HgCd3Se2Te2 [R3m]
functional: MACE-MPA-0 (machine-learned potential)
elastic constant C44: 11.00 GPa
Poisson's ratio (Hill average): 0.338
longitudinal speed of sound in a polycrystal: 3.024 km/s
transverse speed of sound in a polycrystal: 1.495 km/s
elastic Debye temperature: 154.9 K

TaNi₂Al₃ [P4/mmm]
functional: PET-OMat-S (machine-learned potential)
elastic constant C44: 118.7 GPa
Poisson's ratio (Hill average): 0.295
longitudinal speed of sound in a polycrystal: 5.786 km/s
transverse speed of sound in a polycrystal: 3.117 km/s
elastic Debye temperature: 434.4 K

CoNi₂Ge₄ [R3̄m]
functional: PET-OMat-S (machine-learned potential)
elastic constant C44: 77.69 GPa
Poisson's ratio (Hill average): 0.336
longitudinal speed of sound in a polycrystal: 5.074 km/s
transverse speed of sound in a polycrystal: 2.524 km/s
elastic Debye temperature: 344.7 K

ordered Cd₀.₅Zn₀.₅S₀.₂₅Se₀.₇₅ [R3m]
functional: PET-OMAD-S (machine-learned potential)
elastic constant C44: 17.65 GPa
Poisson's ratio (Hill average): 0.341
longitudinal speed of sound in a polycrystal: 3.975 km/s
transverse speed of sound in a polycrystal: 1.955 km/s
elastic Debye temperature: 225.6 K

VPd₆In [P4/mmm]
functional: DFT-HSE06
remark: doubtful
elastic constant C44: 81.42 GPa
Poisson's ratio (Hill average): 0.351
longitudinal speed of sound in a polycrystal: 4.550 km/s
transverse speed of sound in a polycrystal: 2.179 km/s
elastic Debye temperature: 293.2 K

KScSSe [R3m]
functional: MACE-MPA-0 (machine-learned potential)
elastic constant C44: 25.66 GPa
Poisson's ratio (Hill average): 0.236
longitudinal speed of sound in a polycrystal: 4.908 km/s
transverse speed of sound in a polycrystal: 2.884 km/s
elastic Debye temperature: 325.9 K

Ag7Si2 [P-3m1]
functional: PET-OMat-S (machine-learned potential)
elastic constant C44: 10.57 GPa
Poisson's ratio (Hill average): 0.441
longitudinal speed of sound in a polycrystal: 3.416 km/s
transverse speed of sound in a polycrystal: 1.110 km/s
elastic Debye temperature: 145.6 K

ordered Mg₀.₂₅Cd₀.₇₅S₀.₅Se₀.₅ [R3m]
functional: PET-OMat-S (machine-learned potential)
elastic constant C44: 14.81 GPa
Poisson's ratio (Hill average): 0.345
longitudinal speed of sound in a polycrystal: 3.997 km/s
transverse speed of sound in a polycrystal: 1.946 km/s
elastic Debye temperature: 216.4 K

Sc₃GaAl₃P₇ [R3m]
functional: PET-MAD-S 1.6 (machine-learned potential)
elastic constant C44: 2.65 GPa
Poisson's ratio (Hill average): 0.406

Ru₂CuAl₄ [I4/mmm]
functional: PET-OMat-S (machine-learned potential)
elastic constant C44: 84.50 GPa
Poisson's ratio (Hill average): 0.337

Mg₂InBi₅ [I4/mmm]
functional: PET-OMat-S (machine-learned potential)
remark: doubtful: it relaxed to a cell whose proportions differ from the given one's by over 8%
elastic constant C44: 5.48 GPa
Poisson's ratio (Hill average): 0.453
longitudinal speed of sound in a polycrystal: 2.391 km/s
transverse speed of sound in a polycrystal: 0.702 km/s
elastic Debye temperature: 77.22 K

MgCu₂I₄ [I4̄2m]
functional: MACE-MPA-0+D3(BJ) (machine-learned potential)
elastic constant C44: 11.94 GPa
Poisson's ratio (Hill average): 0.329
longitudinal speed of sound in a polycrystal: 2.579 km/s
transverse speed of sound in a polycrystal: 1.301 km/s
elastic Debye temperature: 138.0 K

BaV5O8 [P4/m]
functional: PET-MAD-S 1.6 (machine-learned potential)
elastic constant C44: 95.00 GPa
Poisson's ratio (Hill average): 0.266
longitudinal speed of sound in a polycrystal: 7.650 km/s
transverse speed of sound in a polycrystal: 4.318 km/s
elastic Debye temperature: 647.0 K

UGe₃ [Pm3̄m]
functional: rVV10
elastic constant C44: 70.77 GPa
Poisson's ratio (Hill average): 0.256
longitudinal speed of sound in a polycrystal: 4.222 km/s
transverse speed of sound in a polycrystal: 2.419 km/s
elastic Debye temperature: 298.4 K

AuHg₂GaTe₄ [I4̄]
functional: DFT-PBEsol
elastic constant C44: 23.83 GPa
Poisson's ratio (Hill average): 0.346
longitudinal speed of sound in a polycrystal: 3.018 km/s
transverse speed of sound in a polycrystal: 1.463 km/s
elastic Debye temperature: 154.3 K

TaCu₂Al [P6₃/mmc]
functional: PET-OMat-S (machine-learned potential)
elastic constant C44: 71.40 GPa
Poisson's ratio (Hill average): 0.317
longitudinal speed of sound in a polycrystal: 5.064 km/s
transverse speed of sound in a polycrystal: 2.620 km/s
elastic Debye temperature: 359.2 K

Au2SnSb [P-6m2]
functional: PET-OMat-S (machine-learned potential)
elastic constant C44: 16.40 GPa
Poisson's ratio (Hill average): 0.380
longitudinal speed of sound in a polycrystal: 3.050 km/s
transverse speed of sound in a polycrystal: 1.344 km/s
elastic Debye temperature: 156.4 K

Li₃AcSb₂ [P3̄m1], fixed Li₃AcBi₂ cell
functional: SevenNet-l3i5 (machine-learned potential)
elastic constant C44: 14.50 GPa
Poisson's ratio (Hill average): 0.297
longitudinal speed of sound in a polycrystal: 3.009 km/s
transverse speed of sound in a polycrystal: 1.617 km/s
elastic Debye temperature: 180.2 K

Ag₇Cu [P4/mmm]
functional: EAM (force field)
elastic constant C44: 49.31 GPa
Poisson's ratio (Hill average): 0.365
longitudinal speed of sound in a polycrystal: 3.863 km/s
transverse speed of sound in a polycrystal: 1.779 km/s
elastic Debye temperature: 234.7 K

CdCrSi₄O₁₀ [P4/ncc]
functional: DFT-PBEsol
elastic constant C44: 17.43 GPa
largest spin moment on one atom: 3.112 μB
Poisson's ratio (Hill average): 0.388
longitudinal speed of sound in a polycrystal: 6.561 km/s
transverse speed of sound in a polycrystal: 2.806 km/s
elastic Debye temperature: 404.5 K

Ag5Pt2 [I4/mmm], on the lattice of Ag5Cu2
functional: MACE-MPA-0 (machine-learned potential)
elastic constant C44: 83.22 GPa
Poisson's ratio (Hill average): 0.385
longitudinal speed of sound in a polycrystal: 3.881 km/s
transverse speed of sound in a polycrystal: 1.679 km/s
elastic Debye temperature: 222.6 K

SrEu3Mg4 [P4/mmm]
functional: PET-OMat-S (machine-learned potential)
elastic constant C44: 24.37 GPa
Poisson's ratio (Hill average): 0.225
longitudinal speed of sound in a polycrystal: 3.156 km/s
transverse speed of sound in a polycrystal: 1.881 km/s
elastic Debye temperature: 193.0 K

Cs₂YScSe₄ [P3̄m1], fixed Cs₂YScS₄ cell
functional: SevenNet-l3i5 (machine-learned potential)
elastic constant C44: 32.02 GPa
Poisson's ratio (Hill average): 0.332
longitudinal speed of sound in a polycrystal: 4.162 km/s
transverse speed of sound in a polycrystal: 2.088 km/s
elastic Debye temperature: 230.2 K

CsTlMg2Sb2 [P-3m1]
functional: MACE-MPA-0 (machine-learned potential)
elastic constant C44: 12.00 GPa
Poisson's ratio (Hill average): 0.246
longitudinal speed of sound in a polycrystal: 2.768 km/s
transverse speed of sound in a polycrystal: 1.606 km/s
elastic Debye temperature: 162.6 K